Compound, Space group, System, Theory, Remark, Result
monoclinic ZrO2, P21/c, "Mg on Zr's site next to Nb on Zr's site, charge -2, spin 1/2, about C1 symmetry, nucleus: Mg with 6 O at 2.04 to 2.28 Å, part of the defect, 3.16 Å from the atom with the most spin", HSE06, -, quadrupole coupling eQVzz/h of ²⁵Mg 3.54 MHz; field-gradient asymmetry η 0.26; net spin on the atom (in its Voronoi cell) 0.001 electrons; net s spin on the atom (in its PAW sphere) 0.001 electrons
interstitial N near the interface of amorphous HfO2 on amorphous InGaZn4O7, -, "0.6 Å into the amorphous HfO2 from interface 2, bonded to 3 O at charge +5, bonded to 1 Hf + 1 In + 1 O + 1 Zn at charge -1", HSE06, one site in one model; includes a wider rearrangement of the stack; the defect moves or rebonds away from this site; not converged with the cell's size; this method missed its lab check, effective correlation energy U (charge 0) 0.03 eV
amorphous HfO2 film on amorphous In3GaZn2O8, -, O atom (bonded to 1 Zn at 1.95 Å and 2 Hf at 2.09 to 2.16 Å; 3.1 Å from the defect's centre; 0.2 Å into the amorphous HfO2 from the interface) at interstitial O (charge -2; 0.8 Å into the amorphous In3GaZn2O8 from the interface) in a stack, PBEsol ΔSCF on HSE06 geometries, atoms' shifts narrowly missed their lab check; one small model of the interface; includes a wider rearrangement of the stack, core-level O 1s binding-energy shift (relative to the same atom without the defect) -0.20 eV; initial-state part of the O 1s shift (relative to the same atom without the defect) -0.17 eV; final-state (screening) part of the O 1s shift (relative to the same atom without the defect) -0.03 eV
ScAl, Pm-3m, "lanthanum diffusion via vacancies, from substitutional La on the Al sublattice plus an Al vacancy, the most stable pair having La on an Sc site", r2SCAN, -, Bader charge of La (in the lowest state) 0.58 e; magnetic moment of La (in the lowest state) 0.04 μB; relaxation volume (in the lowest state) 21.6 Å³; shortest La-Sc distance (in the lowest state) 2.89 Å; shortest La-Al distance (in the lowest state) 2.99 Å